Calculated properties

- tetragonal BaGaGeF [P4/nmm]: DFT-HSE06 (remark: doubtful: it includes the strain energy of another functional's geometry) ΔH_f -1.77 eV/atom
- tetragonal zirconium germanate [I-4m2]: DFT-PBEsol elastic stiffness constant C33 257.9 GPa, elastic stiffness constant C44 39.73 GPa, Poisson's ratio (Voigt–Reuss–Hill average) 0.361, polycrystalline longitudinal sound velocity 7.069 km s⁻¹, transverse elastic wave velocity in the polycrystal 3.296 km s⁻¹, Debye temperature from elastic wave velocities 477.0 K